Task: estimate the transition-state theory on rev-vdW-DF2//r2SCAN+rVV10 result for the etch step (*Si)(*SiH)SiF2 + HF(g) → (*Si)SiF3 + *SiH2 (HF breaking the Si-Si chain bond; once the site has reacted with 1 HF) on H-terminated Si(110) (one H per surface Si atom) (in-plane cell area of 1.25 nm²) (remark: r2SCAN+rVV10 missed its lab check on barriers).
Answer: log10 of the rate of crossing the barrier in s⁻¹ (from the gas at 1 Torr, per free site, 25 °C) -12.2, log10 of the rate of crossing the barrier in s⁻¹ (from the gas at 1 Torr, per free site, 250 °C) -5.9, log10 of the rate of crossing the barrier in s⁻¹ (from the gas at 1 Torr, per free site, 600 °C) -2.4, log10 of the rate constant of crossing the barrier in s⁻¹ (from the adsorbed state, 25 °C) -6.8 and log10 of the rate constant of crossing the barrier in s⁻¹ (from the adsorbed state, 250 °C) 0.9

Q: What does transition-state theory on RPBE//r2SCAN+rVV10 give for the reaction O-H* + HfCl4 → O-HfCl3* + HCl (first ligand exchange) on α-cristobalite SiO2(101) with 2.4 OSiMe3 and 2.4 OH per nm² (1.63 nm² cell) (remark: r2SCAN+rVV10 missed its lab check on barriers; the products lie above the transition state)?
A: The log10 of the rate of crossing the barrier in s⁻¹ (from the gas at 1 Torr, per free site, 100 °C) is -26.3, the log10 of the rate of crossing the barrier in s⁻¹ (from the gas at 1 Torr, per free site, 200 °C) is -20.7, the log10 of the rate of crossing the barrier in s⁻¹ (from the gas at 1 Torr, per free site, 300 °C) is -17.0 and the log10 of the rate of crossing the barrier in s⁻¹ (from the gas at 1 Torr, per free site, 400 °C) is -14.4.